Computed values

H_i near the SiO₂/Si-strained Si₀.₇₅Ge₀.₂₅(001) interface (Si₀.₇₅Ge₀.₂₅ side of interface 2, 0.9 Å in, coordinated by 2 Si when charged +1 and by 1 Si when charged -1) was studied in TASK (remark: one site in one model; the same calculation in HSE06 missed its lab check), where its transition level above valence band of Si0.75Ge0.25 (+1/-1) equals 0.43 eV.
Within HISS, a Si dangling bond (backed by one Ge, one O and one Si) with added O near the interface of HfO2/SiO2 on Si0.75Ge0.25(001) strained to Si (0.6 Å from interface 1 into the Si₀.₇₅Ge₀.₂₅, whose upper (001) face abuts SiO₂) (remark: one site in one model; one charge is only metastable; a lower structure may be missing; the passivant also bonds to other atoms; the defect moves or rebonds away from this site; the same calculation in HSE06 missed its lab check) is found to have a transition level above valence band of Si0.75Ge0.25 (+1/0) of 1.33 eV.
Within TASK, a Si vacancy near the interface of pseudomorphic Si0.75Ge0.25 on Si(001) (4.8 Å into the Si from interface 1, at a site bonded to 4 Si) (remark: one site in one model; the same calculation in HSE06 missed its lab check) is found to have a transition level above valence band of Si0.75Ge0.25 (0/-1) of 0.37 eV and a transition level above valence band of Si0.75Ge0.25 (-1/-2) of 0.43 eV.